{"formula": "aluminum monoxycarbide (Al₂CO)", "sg": "R3m", "xc": "SevenNet-l3i5 (machine-learned potential)", "shear modulus (Hill average) [GPa]": 61.56, "Young's modulus (Hill average) [GPa]": 162.2, "elastic constant C11 [GPa]": 260.6, "elastic constant C12 [GPa]": 119.9, "elastic constant C13 [GPa]": 89.68, "elastic constant C33 [GPa]": 224.7}
{"formula": "In₃GaAlP₄As", "sg": "Cm", "xc": "PET-OMat-S+D3(BJ) (machine-learned potential)", "shear modulus (Hill average) [GPa]": 35.19, "Young's modulus (Hill average) [GPa]": 90.27, "highest zone-centre vibration of the computed cell [cm⁻¹]": 423.1, "energy of mixing from Ga4AlP4As and In4AlP4As in the Cm structure [meV/atom]": 6.508, "Poisson's ratio (Hill average)": 0.283, "Vickers hardness (empirical estimate) [GPa]": 5.313}